According to r2SCAN+rVV10, a top Y atom (originally bonded to 8 F) carrying 1 TMEDA (TMEDA = tetramethylethylenediamine) on YF3 (010) (simulation cell with a 1.66 nm² cross-section parallel to the surface) has a Bader partial charge on the yttrium atom of 2.41 e, a Σq_Bader over the ligands of 0.12 e, a Δz(Y), outward positive of 0.19 Å, a bond length from the Y atom to its nearest bonded surface atom of 2.25 Å and a number of surface bonds retained by the Y atom of 8.